Calculated properties

| compound | functional | remark | result |
|---|---|---|---|
| isolated Cu_ad on Pt(111) with a 1/4 ML S adlayer | transition-state theory on RPBE with r2SCAN+rVV10's prefactor | not checked against measurements; the added element's arrangement is assumed | adatom hop rate per path along the easy diffusion direction at 25 °C 2.3e+08 s⁻¹; adatom hop rate per path along the easy diffusion direction at 100 °C 1.5e+09 s⁻¹; adatom hop rate per path along the easy diffusion direction at 250 °C 1.3e+10 s⁻¹; adatom hop rate per path along the easy diffusion direction at 400 °C 4.2e+10 s⁻¹ |
| isolated W adatom on Al(111) | transition-state theory on RPBE | the same calculation in r2SCAN+rVV10 missed its lab check on barriers; functionals disagree on its spin; the prefactor is assumed, and may be tenfold off | adatom hop rate per path along the easy diffusion direction at 25 °C 1.4e+09 s⁻¹; adatom hop rate per path along the easy diffusion direction at 100 °C 9.7e+09 s⁻¹; adatom hop rate per path along the easy diffusion direction at 250 °C 9.3e+10 s⁻¹; adatom hop rate per path along the easy diffusion direction at 400 °C 3.4e+11 s⁻¹ |
| isolated Ni adatom on Ir(110) | transition-state theory on r2SCAN+rVV10 with PBEsol's prefactor | this method missed its lab check on barriers; the program warned about an electronic state; the slab's magnetism may be an artefact | adatom hop rate per path along the easy diffusion direction at 25 °C 6.8 s⁻¹; adatom hop rate per path along the easy diffusion direction at 100 °C 1400 s⁻¹; adatom hop rate per path along the easy diffusion direction at 250 °C 570000 s⁻¹; adatom hop rate per path along the easy diffusion direction at 400 °C 1.6e+07 s⁻¹ |
| a single P adatom on Au(100) | transition-state theory on r2SCAN+rVV10 | this method missed its lab check on barriers | adatom hop rate per path along the easy diffusion direction at 25 °C 0.00023 s⁻¹; adatom hop rate per path along the easy diffusion direction at 100 °C 0.42 s⁻¹; adatom hop rate per path along the easy diffusion direction at 250 °C 2100 s⁻¹; adatom hop rate per path along the easy diffusion direction at 400 °C 240000 s⁻¹ |
| isolated In adatom on Hf(0001) | transition-state theory on PBEsol | the same calculation in r2SCAN+rVV10 missed its lab check on barriers; only a scale, as the barrier is under 3 kT | adatom hop rate per path along the easy diffusion direction at 400 °C 1.8e+11 s⁻¹ |
| adsorbed Ag monomer on Rh(111) stretched biaxially by 1.5% | transition-state theory on RPBE with PBEsol's prefactor | not checked against measurements; only a scale, as the barrier is under 3 kT | adatom hop rate per path along the easy diffusion direction at 25 °C 8e+10 s⁻¹; adatom hop rate per path along the easy diffusion direction at 100 °C 1.4e+11 s⁻¹; adatom hop rate per path along the easy diffusion direction at 250 °C 2.7e+11 s⁻¹; adatom hop rate per path along the easy diffusion direction at 400 °C 3.8e+11 s⁻¹ |
| isolated Zn adatom on Pd(111) | transition-state theory on PBEsol | the same calculation in r2SCAN+rVV10 missed its lab check on barriers | adatom hop rate per path along the easy diffusion direction at 25 °C 1.5e+10 s⁻¹; adatom hop rate per path along the easy diffusion direction at 100 °C 4e+10 s⁻¹ |
| adsorbed Ti monomer on Mo(110) stretched biaxially by 3% | transition-state theory on RPBE with r2SCAN+rVV10's prefactor | not checked against measurements | adatom hop rate per path along the easy diffusion direction at 25 °C 1.2e+07 s⁻¹; adatom hop rate per path along the easy diffusion direction at 100 °C 1.5e+08 s⁻¹; adatom hop rate per path along the easy diffusion direction at 250 °C 2.5e+09 s⁻¹; adatom hop rate per path along the easy diffusion direction at 400 °C 1.2e+10 s⁻¹ |
| Ag/Ag(110), single adatom | transition-state theory on PBEsol with r2SCAN+rVV10's prefactor | the same calculation in r2SCAN+rVV10 missed its lab check on barriers | adatom hop rate per path along the easy diffusion direction at 25 °C 6.7e+06 s⁻¹; adatom hop rate per path along the easy diffusion direction at 100 °C 8.1e+07 s⁻¹; adatom hop rate per path along the easy diffusion direction at 250 °C 1.4e+09 s⁻¹; adatom hop rate per path along the easy diffusion direction at 400 °C 6.8e+09 s⁻¹ |
| adsorbed Al monomer on Cu(110) stretched biaxially by 3% | transition-state theory on PBEsol with r2SCAN+rVV10's prefactor | not checked against measurements; the adatom is metastable, as it's lower once it enters or rearranges the surface; only a scale, as the barrier is under 3 kT | adatom hop rate per path along the easy diffusion direction at 400 °C 1.7e+11 s⁻¹ |
| adsorbed Ta monomer on compressively strained W(110) (3%, biaxial) | transition-state theory on r2SCAN+rVV10 | not checked against measurements | adatom hop rate per path along the easy diffusion direction at 25 °C 1.4 s⁻¹; adatom hop rate per path along the easy diffusion direction at 100 °C 370 s⁻¹; adatom hop rate per path along the easy diffusion direction at 250 °C 210000 s⁻¹; adatom hop rate per path along the easy diffusion direction at 400 °C 7.1e+06 s⁻¹ |